Calculated properties

Q: What does GGA-PBEsol give for aluminum arsenide (+3% uniaxial strain along [001])?
A: The min. optical phonon freq. at Γ (imag. as negative) is 348.1 1/cm.